Computed values

a two-atom system of uncharged Kr and Sb in free space (lowest electronic state found, relative to the separate atoms) was studied in scalar-relativistic ωB97M-V (remark: not checked against measurements), where its E<sub>int</sub> at R = 0.3 Å equals 10824.4 eV, its E<sub>int</sub> at R = 0.35 Å equals 7394.0 eV, its E<sub>int</sub> at R = 0.4 Å equals 5176.5 eV, its E<sub>int</sub> at R = 0.45 Å equals 3657.2 eV, its E<sub>int</sub> at R = 0.5 Å equals 2669.2 eV and its E<sub>int</sub> at R = 0.6 Å equals 1535.7 eV.